Simulation summary

1. gas-phase dissociative electron attachment e⁻ + Si(vinyl)3 → Si(vinyl)2⁻ + C2H3: ωB97M-V//ωB97X-D3(BJ) (remark: not checked against measurements) thermochemical threshold energy at 0 K 1.97 eV